DFT results

| formula | space group | system | theory | average bond length from Ga to its 13 closest atoms [Å] |
|---|---|---|---|---|
| RhPt2AlGa | Cmmm | SL with (m, n) = (2, 2) | DFT-r2SCAN | 2.737 |